DFT results

Within harmonic transition-state theory on RPBE//rev-vdW-DF2, the reaction Ru(Me-amd)(CO)2* → Ru(CO)2* + Me-amd* on Ru(10-11) (Me-amd: N,N'-dimethylacetamidinate) is found to have a log10 of the forward rate constant in s⁻¹ (200 °C) of 6.9, a log10 of the forward rate constant in s⁻¹ (300 °C) of 8.0, a log10 of the forward rate constant in s⁻¹ (400 °C) of 8.7 and a log10 of the backward rate constant in s⁻¹ (300 °C, per site at unit coverages) of 5.5.
Within harmonic transition-state theory on rev-vdW-DF2, the reaction Mo((CH3)3CN)2(N(CH3)2)2* → Mo((CH3)3CN)2(N(CH3)2)* + N(CH3)2* on Mo(321) (remark: this method missed its lab check on barriers) is found to have a log10 of the forward rate constant in s⁻¹ (200 °C) of 10.1, a log10 of the forward rate constant in s⁻¹ (300 °C) of 10.4, a log10 of the forward rate constant in s⁻¹ (400 °C) of 10.5, a log10 of the backward rate constant in s⁻¹ (300 °C, per site at unit coverages) of -12.9 and a log10 of the reaction probability per collision from the gas (300 °C) of 0.0.